Calculated properties

When P segregated to the Σ3 (112)[1-10] coherent twin STGB in body-centred cubic W (1.36 solute atoms per nm²) is calculated with PBEsol (remark: the same calculation in r2SCAN missed its lab check), the segregation energy at the most favorable segregation site, referenced to the lowest-energy bulk W site (negative means segregation is favorable) is -0.58 eV.